First-principles data

We ran PBEsol on gallium-site zinc in GaAuNi₂ (P4/mmm) (on 1 of 8 sublattice sites) and found that its substitutional energy is 0.52 eV.

When aluminum-site tin (next to 8 Al and 6 Cr) in Al₂Cr (Cmcm) (on 1 of 32 sublattice sites) is calculated with r2SCAN, the substitutional energy is 1.35 eV.

When Re substituting for Hf in HfSiO4 (I41/amd) (1 in 8) is calculated with PET-OMat-S (machine-learned potential), the substitutional energy is 9.54 eV.

When barium-site yttrium in Sn₅Ag₃Ba₂ (C222) (on 1 of 6 sublattice sites) is calculated with r2SCAN, the substitutional energy is 1.52 eV.